molybdenum phosphide (MoP) (P6̄m2), Mg in solid solution, rich limits from the elemental reference phases or the onset of spontaneous vacancy formation, neglecting secondary compound phases; RPBE on r²SCAN geometries (remark: the same calculation in r2SCAN missed its lab check; this route is in doubt); equilibrium activation energy Q for diffusion via Mo vacancies in the Mo-rich limit, measured from its lowest-energy site: 5.64 eV; equilibrium activation energy Q for diffusion via Mo vacancies in the P-rich limit, measured from its lowest-energy site: 4.39 eV
molybdenum monocarbide (MoC) (P6̄m2), Na in solid solution, rich limits from the elemental reference phases or the onset of spontaneous vacancy formation, neglecting secondary compound phases; RPBE on r²SCAN geometries (remark: the same calculation in r2SCAN missed its lab check; this route is in doubt); equilibrium activation energy Q for diffusion via Mo vacancies in the Mo-rich limit, measured from its lowest-energy site: 7.90 eV; equilibrium activation energy Q for diffusion via Mo vacancies in the C-rich limit, measured from its lowest-energy site: 7.53 eV
Mo₃Al (Pm3̄n), Re in solid solution, rich limits from the elemental reference phases or the onset of spontaneous vacancy formation, neglecting secondary compound phases; optB86b-vdW on r²SCAN geometries (remark: the same calculation in r2SCAN missed its lab check; this route is in doubt); equilibrium activation energy Q for diffusion via Mo vacancies in the Mo-rich limit, measured from its lowest-energy site: 6.44 eV; equilibrium activation energy Q for diffusion via Mo vacancies in the Al-rich limit, measured from its lowest-energy site: 6.14 eV